According to HSE06, Cu2HfTe2S (C2/m) has a calculated electronic band gap of 0.40 eV.